Simulation summary

With DFT-r2SCAN, we obtain for ThRuGa<sub>2</sub> in P2<sub>1</sub>/m, No. 11 an avg. Bader vol. (Th) of 22.1 Å3, an avg. Bader vol. (Ru) of 20.3 Å3 and an avg. Bader vol. (Ga) of 17.2 Å3.